crystal & symmetry & case & functional & result \\
\hline
cubic PbZn$_{3}$Te$_{4}$ & P$\bar{4}$3m & - & PET-OMat-S (machine-learned potential) & lowest optical-branch frequency at the BZ center (negative for an imaginary mode) 19.86 cm⁻¹ \\
trigonal K2ThBr6 & P-31m & uniaxial strain ∥ [11-20]: +2%, transverse dimensions constant & HSE06+D3(BJ) & lowest optical-branch frequency at the BZ center (negative for an imaginary mode) -25.99 cm⁻¹ \\
tetragonal ZrCoNiSi$_{2}$ & I$\bar{4}$m2 & under uniaxial strain of -2% in the [001] direction & PBEsol & lowest optical-branch frequency at the BZ center (negative for an imaginary mode) 171.9 cm⁻¹ \\
LiThNTe & R-3m & - & PET-MAD-S 1.6 (machine-learned potential) & lowest optical-branch frequency at the BZ center (negative for an imaginary mode) 65.13 cm⁻¹ \\
GeSbSe3 & R-3 & - & SevenNet-0+D3(BJ) (machine-learned potential) & lowest optical-branch frequency at the BZ center (negative for an imaginary mode) 37.65 cm⁻¹ \\
tetragonal K$_{4}$H$_{3}$F & I4/mmm & under an applied pressure of 6 GPa & PBEsol & lowest optical-branch frequency at the BZ center (negative for an imaginary mode) 73.74 cm⁻¹; mean high-frequency relative permittivity 2.764; n$_{∞}$ (orientational average) 1.663; birefringence Δn (n$_{e}$ − n$_{o}$) -0.009 \\
cubic AuIn$_{2}$ & Fm$\bar{3}$m & under uniaxial strain of +0.75% in the [110] direction & SOGGA11 & lowest optical-branch frequency at the BZ center (negative for an imaginary mode) 119.4 cm⁻¹ \\
monoclinic Al$_{2}$GaB$_{2}$P$_{5}$ & Cm & - & PET-OMAD-S (machine-learned potential) & lowest optical-branch frequency at the BZ center (negative for an imaginary mode) 97.47 cm⁻¹ \\